Within rev-vdW-DF2, a niobium atom occupying a silicon lattice site (site 2 of 2) in SiSe$_{2}$ (space group P2$_{1}$/c) (site fraction 1/8) is found to have a net spin moment of the cell of 1 μB and a largest spin moment on one atom of 0.655 μB.
Within WC, a neutral Cd vacancy (site 2 of 3) in Cd5HgTe6 (space group R3) (24-atom cell) (remark: doubtful: the moment doesn't fit the electron count, so bands are partly filled on this k-mesh) is found to have a net spin moment of the cell of 0.578 μB and a largest spin moment on one atom of 0.051 μB.
A titanium atom occupying a niobium lattice site in NbTaLi$_{2}$O$_{6}$ (space group P4mm) (site fraction 1/4) was studied in r²SCAN+D3(BJ)-ATM, where its net spin moment of the cell equals 1 μB and its largest spin moment on one atom equals 0.205 μB.
Within GGA-PBEsol, a silicon atom occupying a phosphorus lattice site (site 6 of 7) in Al$_{3}$In$_{5}$P$_{7}$As (space group R3m) (site fraction 1/28) (remark: doubtful: the moment doesn't fit the electron count, so bands are partly filled on this k-mesh) is found to have a net spin moment of the cell of 0.555 μB and a largest spin moment on one atom of 0.094 μB.
W substituting for Zn in kesterite Cu2ZnGeS4 (space group I-4) (1 in 4) was studied in LDA, where its net spin moment of the cell equals 0.029 μB and its largest spin moment on one atom equals 0.013 μB.
An arsenic atom occupying a sulfur lattice site in Zn$_{3}$MgS$_{4}$ (space group P$\bar{4}$3m) (site fraction 1/16) was studied in GGA-PBEsol, where its net spin moment of the cell equals 0.997 μB and its largest spin moment on one atom equals 0.281 μB.
An arsenic atom occupying a selenium lattice site in TaCu$_{2}$LiSe$_{4}$ (space group P$\bar{4}$2m) (site fraction 1/16) was studied in mBEEF, where its net spin moment of the cell equals 1 μB and its largest spin moment on one atom equals 0.209 μB.
A selenium atom occupying a phosphorus lattice site (next to 1 Al and 3 Ga) in AlGa$_{4}$P$_{2}$Sb$_{3}$ (space group Cm) (site fraction 1/6) was studied in r²SCAN+D3(BJ) (remark: doubtful), where its net spin moment of the cell equals 0.375 μB and its largest spin moment on one atom equals 0.034 μB.
An iron atom occupying a niobium lattice site in fergusonite NbLaO$_{4}$ (site fraction 1/4) was studied in vdW-DF2, where its net spin moment of the cell equals 3 μB and its largest spin moment on one atom equals 2.199 μB.
A ruthenium atom occupying a copper lattice site in CuBC$_{4}$N$_{4}$ (space group P$\bar{4}$3m) (site fraction 1/4) was studied in r²SCAN, where its net spin moment of the cell equals 3 μB and its largest spin moment on one atom equals 1.846 μB.
A zinc atom occupying a boron lattice site (site 1 of 3) in AlBN$_{2}$ (space group Imm2) (dopant: Zn, 25%) was studied in LDA (remark: doubtful), where its net spin moment of the cell equals 0.105 μB and its largest spin moment on one atom equals 0.045 μB.
A magnesium atom occupying a manganese lattice site in AlFe$_{2}$Mn (space group I4/mmm) (site fraction 1/8) was studied in N12 (remark: doubtful: the moment doesn't fit the electron count, so bands are partly filled on this k-mesh), where its net spin moment of the cell equals 1.161 μB and its largest spin moment on one atom equals 2.054 μB.